Simulation summary

- Zr3(AsO4)4(O2)2 (P-1), (010) surface plane, O termination above O and O: r2SCAN meta-GGA surface energy γ 0.5 J m⁻²
- Cu2WTe4 (P-42m): r²SCAN+rVV10 layer exfoliation energy 21.0 meV/Å^2, energy per atom required to isolate a layer from the bulk 99 meV atom⁻¹, exfoliation energy for a more favorable stacking order 23.2 meV/Å^2
- CaSc2S4 (Pnma), Sc on Ca's site: r²SCAN with HSE06 band edges zero-phonon energy for hole capture at a centre of charge 0 1.94 eV, reorganisation energy λ for hole capture by a centre of charge 0 0.22 eV, PL peak position for radiative hole capture by the 0 charge state 1.72 eV, PL FWHM (300 K, hole capture, initial charge 0) 0.25 eV
- Ca2Al3Si4 (Cmc21), (001) surface plane, Al termination above Al and Al: r2SCAN meta-GGA work function φ 4.0 eV
- MgO (Fm-3m), Ga on Mg's site next to Na on Mg's site: HSE06 hybrid DFT total spin moment for q = 0 0 μB, total spin moment for q = -2 0 μB
- langasite-type Ca3Al3NbSi2O14, lithium at the calcium position: r²SCAN with HSE06 band edges number of singly occupied orbitals in the +2 charge state 1, number of singly occupied orbitals in the +1 charge state 0.00, number of singly occupied orbitals in the 0 charge state 1, number of singly occupied orbitals in the -1 charge state 0.00
- Ga4GeSb2Te (I-42m), carbon at the antimony position: r²SCAN+rVV10 with HSE06 band edges charge-state transition level (0/-) referenced to the VBM 0.01 eV, charge-state transition level (0/-) under the CBM 0.90 eV
- KLiBeF4 (P63), (10-10) surface plane, F termination above 2 K, from the bulk band edges: r2SCAN meta-GGA IP 8.0 eV
- CsBC3ClF9 (P213), neutral boron vacancy, at the B-rich extreme: r2SCAN meta-GGA unrelaxed E_form 7.75 eV, change in total magnetization 1 μB
- GeSi15 (P-1), (21-1) surface plane, GeSi15 termination above GeSi15, from the bulk band edges: HSE06 hybrid DFT electron affinity (EA) 4.2 eV
- AgCuInGaTe4 (I-4), indium vacancy: r²SCAN+rVV10 with HSE06 band edges number of singly occupied orbitals in the -2 charge state 1, number of singly occupied orbitals in the -3 charge state 0.00
- TiRhIrZn (F-43m), (110) surface plane, TiRhIrZn termination above TiRhIrZn: r2SCAN meta-GGA work function φ 4.7 eV
- Nb2O2(SO4)3 (Pna21), chlorine at the oxygen position, Wyck. 4a, frac. coords. 0.12 0.65 0.23: r²SCAN with HSE06 band edges (remark: further charges may be stable) PL FWHM (300 K, hole capture, initial charge 0) 0.69 eV
- 1:2 ordered perovskite barium cobalt niobate, (0001) surface plane, half a layer of Co termination above BaO3: r²SCAN+U outward shift δz of outer Co atoms with respect to mid-slab -0.54 Å
- NiAs-type IrSb, (10-10) surface plane, Sb termination above 2 Ir: r2SCAN meta-GGA surface energy γ 1.0 J m⁻²
- Dy2Au2In (P4/mbm), (100) surface plane, half a layer of In termination above Au: r2SCAN meta-GGA outward shift δz of outer In atoms with respect to mid-slab -0.25 Å
- zincblende GeSi, chromium in an interstitial position, under the most favorable growth conditions for the defect: r²SCAN with HSE06 band edges E_form at the VBM (q = +2) 2.56 eV, E_form at the VBM (q = +1) 2.25 eV, E_form at the VBM (q = 0) 3.25 eV, E_form at the VBM (q = -1) 4.47 eV, E_form at the VBM (q = -2) 6.34 eV
- indium tellurate (P321): r2SCAN meta-GGA nearest-neighbour Te–O distance 1.92 Å, nearest-neighbour In–O distance 2.11 Å
- kesterite copper zinc tin sulfide, zinc antisite on the copper site, 2c site (0, 0.5, 0.25), most favorable growth conditions for this defect: r²SCAN with HSE06 band edges defect formation energy at mid-gap 0.43 eV
- Cu3V0.5P1.5O8 (P-1), random alloy: r2SCAN meta-GGA mean separation between nearest-neighbor vanadium and oxygen atoms 1.72 Å, mean separation between nearest-neighbor phosphorus and oxygen atoms 1.55 Å
- Fr2ZrW3O12 (C2), N on O's site, site 4c at 0.13 0.69 0.69: r²SCAN with HSE06 band edges emission FWHM at 300 K for electron capture in charge state 0 0.71 eV
- Ba3CrO5 (I4/mcm), (100) surface plane, Ba termination above 2 O, from the bulk band edges: HSE06 hybrid DFT (remark: The ionisation energy lies outside the usual range, so it may be wrong) electron affinity (EA) -0.9 eV
- In0.35Ga0.65TaO4 (P2/c), disordered solid solution: r2SCAN meta-GGA V/N 11 Å^3/atom
- α-germanium(IV) nitride, silicon at the nitrogen position, Wyckoff 6c, x = 0.0, y = 0.68, z = 0.04: r²SCAN with HSE06 band edges (remark: further charges may be stable) PL FWHM (300 K, hole capture, initial charge -1) 0.50 eV
- AlRuO4 (P21/c), neutral oxygen vacancy, lattice site 4e, (x, y, z) = (0.15, 0.2, 0.35), at the O-rich chemical potential: r2SCAN meta-GGA formation energy 2.5 eV
- MgZnTe2 (P-4m2), Te on Zn's site: r²SCAN+rVV10 with HSE06 band edges (remark: further charges may be stable) number of singly occupied orbitals in the +2 charge state 0.00, number of singly occupied orbitals in the +1 charge state 1, number of singly occupied orbitals in the 0 charge state 0.00, number of singly occupied orbitals in the -2 charge state 0.00
- Y7ScO12 (C2/c), (110) surface plane, YO3 termination above Y2O3, from the bulk band edges: HSE06 hybrid DFT electron affinity (EA) 0.2 eV
- Y6PdTe2 (Pnma), (101) surface plane, Y termination above half a layer of Y, Pd, Y, Te and Y: r²SCAN+rVV10 work function φ 3.2 eV
- BeSe0.754S0.246 (F-43m), disordered solid solution: HSE06 hybrid DFT calculated band gap Eg 3.5 eV
- La5Sn3O (I4/mcm), (001) surface plane, half a layer of SnO termination above 2 La: r2SCAN meta-GGA outward shift δz of outer Sn atoms with respect to mid-slab -0.57 Å, outward shift δz of outer O atoms with respect to mid-slab -0.31 Å
- Sr3Cd8Ge4 (I4/mmm), (001) surface plane, half a layer of Cd termination above Sr and, on the other side, half a layer of Cd termination above 2 Cd: r2SCAN meta-GGA surface energy averaged over both terminations 0.90 J m⁻², mean tensile surface stress τ (in-plane average) 1.0 N/m
- Y3BiO7 (P-1), bismuth vacancy, 1b position, fractional coordinates 0, 0, 0.5, equilibrated with the material's decomposition products: r²SCAN with HSE06 band edges E_form at the VBM (q = +3) 2.28 eV, E_form at the VBM (q = +2) 3.05 eV, E_form at the VBM (q = 0) 6.08 eV, E_form at the VBM (q = -1) 7.45 eV, E_form at the VBM (q = -2) 9.11 eV, E_form at the VBM (q = -3) 11.31 eV